Computed values

[r²SCAN+D3(BJ)] C14H12N2O4 in P-1, +1.6% biaxial strain in the (001) plane, other dimensions held (remark: doubtful): hole eff. mass (directional harmonic avg.) = 3.659 m_e
[r2SCAN] SrGaTaO5 in C2/c, monoclinic, +1.5% [010] uniaxial strain: hole eff. mass (directional harmonic avg.) = 2.506 m_e, E_strain = 1.968 meV per atom, uniaxial stress σ (positive in tension) = 3.148 GPa
[optPBE-vdW] BiAs3Te6 in P21/m: hole eff. mass (directional harmonic avg.) = 0.426 m_e
[mBJ] cubic double perovskite Sr2AlTaO6: hole eff. mass (directional harmonic avg.) = 1.301 m_e, optical transition energy (median) = 10.68 eV
[LDA] MgCdTe2 in R3m, rhombohedral: hole eff. mass (directional harmonic avg.) = 0.236 m_e
[LDA] C16H2Br2F10N4 in P-1, triclinic, at p = 2 GPa (remark: doubtful): hole eff. mass (directional harmonic avg.) = 2.365 m_e
[AM05] rutile SnO2 in P42/mnm, +3% biaxial strain in the (100) plane, other dimensions held (remark: doubtful: the gap is so narrow that the bands may be inverted): hole eff. mass (directional harmonic avg.) = 2.143 m_e
[LDA] ilmenite ZnSnO3, uniaxially strained by +1% along [0001], zero transverse strain: hole eff. mass (directional harmonic avg.) = 2.052 m_e
[TPSS] Xe in Fm-3m, cubic: hole eff. mass (directional harmonic avg.) = 2.189 m_e
[GLLB-SC] ClF5 in Cmc2_1, orthorhombic: hole eff. mass (directional harmonic avg.) = 2.635 m_e
[r2SCAN] Hg2Zn5Te7 in I-4m2, tetragonal: hole eff. mass (directional harmonic avg.) = 0.196 m_e, Voigt–Reuss–Hill shear modulus = 20.84 GPa, E_VRH = 54.43 GPa, C11 = 79.65 GPa, C12 = 22.23 GPa
[mBJ] Zn2PbSe4 in I-4, tetragonal: hole eff. mass (directional harmonic avg.) = 0.310 m_e